Simulation summary

- 4H-SiC, Mo-on-Si substitution, neutral defects on silicon k sites in 4H, 2 unpaired spins each, orientationally averaged: PBEsol (partly with r²SCAN force constants) + T-matrix and Boltzmann transport (remark: the same calculation in r2SCAN missed its lab check; leaves out scattering by the defect's spin or reorientation; from a small supercell, whose images affect the defect strongly) defect concentration for a 10% reduction in lattice thermal conductivity at 300 K 1.3e+18 cm^-3, defect concentration for a 50% reduction in lattice thermal conductivity at 300 K 4.1e+19 cm^-3